RPBE//rev-vdW-DF2 gives the elementary step SiH₃N(C(CH₃)(NCH(CH₃)₂))(CH(CH₃)₂)* → SiH₂N(C(CH₃)(NCH(CH₃)₂))(CH(CH₃)₂)* + H* over NiSi₂(111) with Si termination (remark: not checked against measurements) a surface reaction energy ΔE, each adsorbate in its own cell of -0.61 eV. r²SCAN+rVV10 predicts that wurtzite Al0.67Sc0.33N with C on 4.17% of the anion sites and O on 4.17% of the anion sites (stress-free, one quasi-random Al32Sc16C2N44O2 cell) (remark: this method missed its lab check) has a square of the thickness-mode electromechanical coupling factor kt of 20.5 %. CCSD(T)//ωB97X-D3(BJ) predicts that the gas-phase dissociative ionization e⁻ + Ru(OH)4 → Ru(OH)3⁺ + OH + 2 e⁻ (remark: not checked against measurements) has a thermochemical onset at 0 K of 11.43 eV. rev-vdW-DF2//r²SCAN+rVV10 predicts that the reaction Al* + F* + HBr(g) → AlBr* + HF(g) at a top Al atom (originally bonded to 4 F and 2 O) on amorphous AlOF (a-AlOF) (in a rebuilt form of the surface, 1.39 nm² cell) (remark: not checked against measurements; one site of one small amorphous model) has a reaction energy of the ligand uptake step of 0.26 eV. r2SCAN meta-GGA gives an O atom (bonded to 3 Ga and 1 Zn at 1.88 to 2.21 Å) in amorphous oxide with a metal composition of In:Ga:Zn = 1:3:2 (defect-free, quenched sample 7) (remark: such values missed their lab check; a learned potential made the glass) a nuclear quadrupole coupling constant C_Q of ¹⁷O of -2.42 MHz and an EFG asymmetry parameter η of 0.68. PBE0-D3(BJ)//ωB97X-D3(BJ) gives the formation of the GaH₂⁺/I⁻ ion pair in electron collisions with free GaH₂I molecules (remark: not checked against measurements) a thermochemical onset at 0 K of 7.37 eV. rev-vdW-DF2//r²SCAN+rVV10 gives the reaction HfCp(OMe)3 → Hf(C5H5)(OMe)2* + OMe* (HfCp(OMe)3 = (cyclopentadienyl)trimethoxohafnium) on amorphous Ta₂O₅ with 4.7 OH per 100 Å² of surface (1.27 nm² cell) (remark: r2SCAN+rVV10 missed its lab check on barriers; crowded by its periodic images; includes a rearrangement of the surface; one patch of a glass that a learned potential made; the saddle may be that of another motion; the slab has a lower form) a reaction barrier from the adsorbed state of 0.44 eV. r2SCAN meta-GGA predicts that an In atom (bonded to 6 O; 3.62 Å from the defect) at interstitial H (charge -1; as a hydroxyl; nearest metals In at 2.6 Å, Ga at 2.7 Å, In at 2.7 Å, In at 3.1 Å and Zn at 3.2 Å) in amorphous In-Ga-Zn oxide (In:Ga:Zn = 10:1:1) (remark: not checked against measurements; a learned potential made the glass; metals trap two of the electrons, and in HSE06 such forms are almost never as stable as charge +1; includes a lasting rearrangement of the glass; without the cell's charged background, about 0.2 eV higher per unit of positive charge; with the core hole its sign may differ) has an initial-state In 1s core-level shift (CLS) from the mean In binding energy in the defect-free film of -0.27 eV and an initial-state In 1s core-level binding energy shift relative to the same atom in the defect-free structure of -0.13 eV. r2SCAN meta-GGA predicts that low-density a-InGaZnO₄ containing one V_O, ρ = 4.75 g cm⁻³ (168-atom sample no. 7, Fermi level at the conduction band minimum, against ½O2) (remark: a learned potential made the glass; not checked against measurements) has a lowest defect formation energy over all sites, charge state +2 of 2.50 eV and a lowest defect formation energy over all sites, charge state 0 of 2.48 eV. HSE06 (partly with r²SCAN force constants) + T-matrix and Boltzmann transport predicts that the point defect Naᵢ in diamond (C) (charge +1, no free-carrier scattering) (remark: the same calculation in r2SCAN missed its lab check on dopants that give free carriers; from a small supercell, whose images affect the defect strongly) has a critical defect concentration for a 10% drop in κL at 300 K of 1.3e+18 cm^-3 and a critical defect concentration for a 50% drop in κL at 300 K of 1.9e+19 cm^-3. PBE0-D3(BJ)//ωB97X-D3(BJ) predicts that the gas-phase ion-pair formation e⁻ + MoOCl(NEtMe) → MoO(NEtMe)⁺ + Cl⁻ + e⁻ (remark: not checked against measurements; a ground state's spin is unsure) has a thermochemical onset at 0 K of 8.01 eV. HSE06 ΔSCF on r²SCAN geometries predicts that an In atom (neighbours O at 2.05, 2.06, 2.08 and 2.09 Å; nearest metal In at 3.29 Å; 2.22 Å from the defect) at an O vacancy (charge +2; the missing O was bonded to 3 In and 1 Ga; nearest metals In at 2.2 Å, Ga at 2.3 Å, In at 2.5 Å, In at 2.6 Å and Ga at 3.8 Å) in amorphous In-Ga-O with In:Ga = 1:1 (remark: not checked against measurements; a learned potential made the glass; without the cell's charged background, about 0.2 eV higher per unit of positive charge) has an In 3d BE shift vs. mean In BE of the defect-free film of 0.96 eV. ωB97M-V//ωB97X-D3(BJ) gives the gas-phase ion-pair formation e⁻ + RuCpCl(CO)2 → RuCpCl(CO)⁻ + CO⁺ + e⁻ (remark: not checked against measurements) a thermochemical onset at 0 K of 13.91 eV. r²SCAN + Landauer transport predicts that the hcp Ru(0001) / C40 NbSi2(0001) junction (listed from the bottom up, matched at 3:1 surface cells, strained by up to 1.2%, close-packed rows parallel) (remark: this method missed its lab check on sharp joins of pure metals; an idealized interface; a lower structure may exist) has a RA of 3.35 fΩ m², a mean electron reflection probability for incidence from the lower Ru of 88.3 %, a mean interface reflection probability for electrons from the upper NbSi₂ of 43.3 % and a G/A (Landauer) of 0.1965 ×10¹⁵ S/m². r²SCAN on r²SCAN+rVV10 geometries gives intact adsorbed N2O on clean α-Al₂O₃(0001) surface (coverage 0.73 per nm²) an adsorbate-induced VL shift vs. the surface before adsorption of -0.36 eV. RPBE//r²SCAN+rVV10 gives an inhibitor layer of (dimethylamino)dimethyl(octyl)silane (bound by SiMe2(nOct)(NMe2) → SiC12H28N* + ½ H2) on bare Mo(110) (1.54 nm² cell) (remark: r2SCAN+rVV10 missed its lab check on layers' densities and losses) a reaction energy per added molecule from 0 to 0.7 per nm² of 0.78 eV, a reaction energy per added molecule from 0.7 to 1.3 per nm² of 1.96 eV, a reaction energy per added molecule from 1.3 to 2 per nm² of 0.60 eV, a reaction energy per added molecule from 2 to 2.6 per nm² of 3.52 eV and a reaction energy per added molecule from 2.6 to 3.3 per nm² of 6.77 eV.